Calculated properties

crystal & system & theory & remark & vertical transition energy for radiative hole capture, initial charge state 0 [eV] & vertical photoionisation energy for hole release from charge state +1 [eV] \\
\hline
m-HfO$_{2}$ & hydrogen interstitial paired with a nitrogen interstitial ($\mathrm{H_{i}}$–$\mathrm{N_{i}}$), μ$_{tot}$(q = +1) = 1 μB, μ$_{tot}$(q = 0) = 0 μB, q = 0 in a metastable atomic configuration & r2SCAN & one charge is never the lowest (negative U); the host also self-traps holes; such energies were too low in their lab check & 0.19 & 2.83 \\